Computed values

Crystal; Space group; Case; Method; Result
K6MgH8; #225; -; r2SCAN meta-GGA; formation energy -0.28 eV per atom
MgB4; #62; -; diffusion Monte Carlo on cohesion (with LDA's fixed nodes); diffusion Monte Carlo cohesive energy 5.27 eV per atom
DyCuAl; #189; -; r2SCAN meta-GGA; "G-modulus 44 GPa; E-modulus 114 GPa"
columbite-type NiV2O6; -; (011) face; r2SCAN+U; surface energy 0.83 J/m^2
Mg2HgTe3; Cc; -; r2SCAN+rVV10; "ρ_calc 5.17 g cm⁻³; energy relative to competing phases 12 meV atom⁻¹; cohesive energy 2.71 eV per atom"
Cs3Mn3V4O16; #2; -; r2SCAN+DMFT at 600 K, paramagnetic; "largest single-axis instantaneous local moment from dynamical mean-field theory 3.93 μ_B; largest long-lived local moment along one axis in paramagnetic DMFT 3.84 μ_B; Eg (DMFT, paramagnetic) 1.23 eV"
Sc4AsTe3; #139; (001) face; r2SCAN+rVV10; surface energy 0.62 J/m^2
GeI2Br2; #15; -; HSE06 hybrid DFT; calculated E_gap 3.12 eV
Nb5Pd4As4; #87; -; GGA-PBEsol; K0 194 GPa
TiMoC2; #166; -; r2SCAN meta-GGA; ΔE (chalcopyrite − this phase) 537 meV atom⁻¹
ScMoSi; #62; -; r2SCAN meta-GGA; K0 150 GPa
Mg4Mo2O9; #15; -; r2SCAN+DMFT at 600 K; relative DMFT spectral weight of the magnetic ions at the poorer gap edge (taken as 0 for no gap or a gap set by a wide band) 72 %
Hg2BeTe3; #36; -; r2SCAN meta-GGA; K0 45 GPa
As2TeSe2; #12; -; AMSET (on r2SCAN's bands); "electron mobility in the cell 164.6 cm2/V·s; hole mobility in the cell 44.3 cm2/V·s"
Nb3Te2; #139; -; r2SCAN+rVV10; magnetic moment per atom 0.00 Bohr magnetons per atom
MgB2O4; #15; compare: mixture; BEEF-vdW; "BEEF-vdW formation energy -2.501 eV per atom; BEEF-vdW ensemble standard deviation of the formation energy 0.247 eV per atom; uncertainty in the energy above the competing-phase mixture 29 meV atom⁻¹; ensemble probability of stability against decomposition into its competing phases 1 %"
SrPt2O6; #162; -; r2SCAN meta-GGA; magnetic moment per atom 0.00 Bohr magnetons per atom
Mn7AuN2; #123; -; r2SCAN meta-GGA; "ρ_calc 7.91 g cm⁻³; energy relative to competing phases -8 meV atom⁻¹; cohesive energy 3.97 eV per atom; density of states at the Fermi level 0.28 per eV per atom"
beta-BaVSi2O7; -; -; r2SCAN+U; "site magnetic moment (max.) 0.70 μ_B; magnetic polarization J 0.00 T; energy of the lowest non-ferromagnetic order relative to the ferromagnetic state -2 meV per magnetic atom"
Zn2SnS4; #121; -; r2SCAN meta-GGA; calculated E_gap 2.18 eV
NdZnSn; P63/mmc; -; r2SCAN meta-GGA; average volume per atom 24.8 Å³/atom
C6H7O2N3; #19; -; r2SCAN+D4; magnetic moment per atom 0.00 Bohr magnetons per atom
Mg8V5O16; #1; -; r2SCAN+U; "G-modulus 87 GPa; E-modulus 221 GPa"
YCu2P2; #164; -; r2SCAN meta-GGA; "negative of the reaction energy (−ΔEr) with solid S 1.61 eV per S atom; mass of S taken up in step 1 relative to initial sample mass 17.3 %"